Simulation summary

Crystal	Space group	System	Method	Remark	Result	expt.
SrLa2S2F4	I4/mmm	Ba substituting for La, 1 in 10	HSE06	-	theoretical largest eigenvalue gap in the neighborhood of the Fermi level 2.832 eV; theoretical electronic gap between occupied and empty levels 0.000 eV	-
Al₄Pd₃Ir	No. 146	point defect In_Al (next to 6 Al, 2 Ir and 5 Pd), substitution level 1/16	r²SCAN	-	density of states within about 0.4 eV of the Fermi energy 0.366 states/eV per atom	-
Sc2In2GaN5	Immm	(010) surface, 6.8 Å film	r²SCAN+rVV10	-	ionization energy 4.3 eV	-
Ni₂HfSi₂	No. 139	point defect Bi_Ni, substitution level 1/10	r²SCAN	-	density of states within about 0.4 eV of the Fermi energy 0.391 states/eV per atom	-
Co₃Ti₂Sc	No. 123	-	PBEsol+DMFT	-	largest local d moment surviving at long times in the paramagnet 0.420 μB; max. instantaneous d moment 1.620 μB; quasi-particle mass in units of the bare band mass 1.613	-
ordered Mg₀.₄Zn₀.₆S₀.₈Se₀.₂	No. 44	point defect V_Zn× (site 1 of 3), 30-atom supercell, referenced to the pure elements	SOGGA11	doubtful: it includes the strain energy of another functional's geometry	formation enthalpy 4.1 eV	-
Y3TaPt12	P4/mmm	neutral Y vacancy (site 2 of 2), 32-atom cell	HSE06	-	density of states within about 0.4 eV of the Fermi energy 0.483 states/eV per atom	-
CrMnAl2	P4mm	(110) surface, 6.1 Å film	PBEsol	-	density of states within about 0.2 eV of the Fermi energy 0.367 states/eV per atom	-
Cs2TaBr6	P-3m1	(0001) surface, 6.3 Å film	PBEsol	-	γ_surf 0.0 J m⁻²	-
PdRuZr₂	No. 123	-	PET-OMat-S (machine-learned potential)	-	B_0 150 GPa	-
Al₃MgBa	No. 119	point defect Li_Mg, substitution level 1/9	PET-OMat-S (machine-learned potential)	-	ΔE_sub 0.0 eV	-
TaNi5	Cmmm	-	PBEsol	-	frequency of the lowest Γ-point optical mode (negative values denote imaginary frequencies) 151.7 cm-1	-
SnPdSc	No. 190	point defect V_Pd× (10-fold site), 36 atoms per supercell	HSE03	-	density of states within about 0.4 eV of the Fermi energy 0.342 states/eV per atom	-
Ga₄Mg₇	No. 187	point defect Sn_Ga (11-fold site), substitution level 1/12	r²SCAN	-	density of states within about 0.4 eV of the Fermi energy 0.282 states/eV per atom	-
(100) ordered InCl₀.₆I₀.₄ surface	No. 12	12.7 Å thick film	WC	-	ionization energy 5.1 eV	-
AgCu2BiF8	I422	neutral Ag interstitial, 24-atom cell	PBEsol	-	total spin moment per cell 3 μB; maximum local spin moment 0.553 μB	-
NbRh3	Pm-3m	-	LDA	-	density of states within about 0.4 eV of the Fermi energy 0.642 states/eV per atom	-
MgRuIrSn	F-43m	-	HSE06	-	theoretical energy gap 0.0 eV	-
Sc₄Sb₃Te	No. 65	point defect In_Sc (next to 5 Sb and 1 Te), substitution level 1/16	r²SCAN	-	density of states within about 0.4 eV of the Fermi energy 0.320 states/eV per atom	-
(110) Ag₃Zr₂ surface	No. 139	4.7 Å thick film	r²SCAN+SOC	-	density of states within about 0.2 eV of the Fermi energy 0.814 states/eV per atom	-
(100) antimony oxysulfide surface	No. 36	3.9 Å thick film	rVV10	doubtful: the cells may differ in a second way, such as a distortion that only some of them made, so their differences needn't come from the stated change	ionization energy 5.6 eV	-
Sc₅Sb₄Se	No. 71	-	r²SCAN	-	atomic volume 24 A^3/atom	-
Ir6Al2B	Fm-3m	(111) surface, 9.1 Å film	rMS-RPBEl	-	density of states within about 0.2 eV of the Fermi energy 0.892 states/eV per atom	-
TaCo2Ni	R-3m	(0001) surface, 18.5 Å film	PBEsol+DMFT	-	largest local d moment surviving at long times in the paramagnet 0.465 μB; max. instantaneous d moment 1.498 μB; quasi-particle mass in units of the bare band mass 1.614	-
lithium chloride	No. 136	-	PBEsol	-	enthalpy of formation -1.9 eV atom⁻¹	LiCl (Fm-3m): formation enthalpy = -408 kJ/mol (298 K)
Sn₄PbMgSe₆	No. 10	point defect V_Se× (site 2 of 4), 24-atom supercell, referenced to the pure elements	vdW-DF2	doubtful: it includes the strain energy of another functional's geometry	formation enthalpy 1.7 eV	-
AlLuB₂O₆	No. 148	point defect Sn_Al, substitution level 1/4	r²SCAN+D3(BJ)	doubtful: it includes the strain energy of another functional's geometry	ΔE_sub 6.6 eV	-
Mo₅Nb₃	No. 229	point defect Ti_Nb, substitution level 1/12	HSE06	-	density of states within about 0.4 eV of the Fermi energy 0.498 states/eV per atom	-
MoZrN₂	No. 157	-	PET-OMat-S+D3(BJ) (machine-learned potential)	-	frequency of the lowest Γ-point optical mode (negative values denote imaginary frequencies) 189.0 cm-1	-
(112̄0) VTaN surface	No. 156	4.5 Å thick film	PBEsol	-	γ_surf 3.1 J m⁻²	-
TaWCN	P-6m2	(11-20) surface, 5.8 Å film	HSE06	doubtful: it includes the strain energy of another functional's geometry	γ_surf 3.5 J m⁻²	-
Au₂MnMg	-	(110)-oriented film, approx. thickness 9 Å, Zn instead of the outermost Mg	HSE03	doubtful	density of states within about 0.2 eV of the Fermi energy 0.340 states/eV per atom; spin polarization near the Fermi level -14.80 %	-